According to PBEsol, Cd3BeS2Se2 in Cmm2 (remark: without LO-TO splitting) has a highest optical phonon frequency at Γ of 482 1/cm.